Simulation summary

Within rev-vdW-DF2, AlCpCl2 adsorbed on Al/Sc-terminated Al3Sc(111) (remark: some starts fell apart, so it may be short-lived) is found to have a shortest Al-Al bond length at the adsorbate/surface interface of 2.58 angstrom, a shortest Al-Sc distance (adsorbate Al, surface Sc) of 3.18 angstrom, a shortest C-Sc distance (adsorbate C, surface Sc) of 2.68 angstrom, a shortest Cl-Sc distance (adsorbate Cl, surface Sc) of 2.70 angstrom, a d_Al–C of the adsorbed species of 2.07 angstrom and a r_max(C–C), adsorbate-internal bonds of 1.46 angstrom. Within rev-vdW-DF2, Al(C2H5)(dmap) adsorbed on Al-terminated θ-CuAl2(001) (dmap: 1-dimethylamino-2-propoxide) is found to have a shortest Al-Al bond length at the adsorbate/surface interface of 2.60 angstrom, a shortest O-Al distance (adsorbate O, surface Al) of 1.90 angstrom, a d_Al–C of the adsorbed species of 2.00 angstrom, a r_max(C–C), adsorbate-internal bonds of 1.54 angstrom, a d_Al–O of the adsorbed species of 1.89 angstrom and a d_C–O of the adsorbed species of 1.45 angstrom.